Computed values

- tetragonal CeHfO4 [P4/mmm, #123], 1/1 SL: MACE-MPA-0+D3(BJ) (machine-learned potential) heat of formation -3.66 eV/atom
- SnPbSTe [Pm], 3 + 3 superlattice: PBE heat of formation -0.37 eV/atom